[rev-vdW-DF2] reaction Ru(Cp)* → Ru* + (Cp)* on Ru(0001) (remark: this method puts whole depositions too far uphill): surface reaction energy ΔE, each adsorbate in its own cell = -0.05 eV
[HSE] silicon-I, H-Pt pair (Hᵢ–Pt(Si)), charge 0, spin 1/2, about Cs symmetry, nucleus: Si with 4 Si at 2.35 to 2.36 Å, 5.94 Å from the atom with the most spin, mean of 2 alike (remark: the isotropic part lacks core polarization): smallest-magnitude principal value of the ²⁹Si hyperfine tensor = -16.0 MHz, ²⁹Si A-tensor principal component of second-largest magnitude = -16.6 MHz, largest-magnitude principal value of the ²⁹Si hyperfine tensor = -29.5 MHz